Calculated properties

## gas-phase reaction ZrCl4(PH3) → ZrCl4 + PH3
PBE0-D3(BJ) results
R(Zr-P_LG) in the reactant, LG = leaving group: 2.874 Å
total Mayer-Wiberg bond order to the leaving ligand: 0.35
relaxed bond stiffness (inverse compliance) of the bond being cleaved: 47 N/m
total Bader charge of the departing ligand in the reactant complex: 0.09 e
electronic dissociation energy with fragments kept at their geometries in the reactant: 75 kJ/mol